tetragonal In2Sn2BiSb [P-4m2, No. 115] by HSE06 hybrid DFT -> volume per atom 33 Å3/atom
monoclinic VSnSSe3 [Cm, No. 8] by HSE06+D3(BJ) -> volume per atom 22 Å3/atom
monoclinic WAs2 [C2/m, No. 12], +1% biaxial strain in the (001) plane by HSE06 hybrid DFT -> volume per atom 17 Å3/atom
trigonal LaScPd2Ga2 [P-3m1, No. 164] by r2SCAN meta-GGA -> volume per atom 20 Å3/atom
tetragonal Ba2Sr2As2O [I4/mmm, No. 139] by MACE-MPA-0 (machine-learned potential) -> volume per atom 30 Å3/atom
tetragonal WCu2Ni [I4/mmm, No. 139] by HISS -> volume per atom 12 Å3/atom
monoclinic MgMnSe2 [Cm, No. 8] by HSE06 hybrid DFT (remark: not the ground state) -> volume per atom 26 Å3/atom
orthorhombic ScTi [Pmma, No. 51] by DFT-LDA -> volume per atom 19 Å3/atom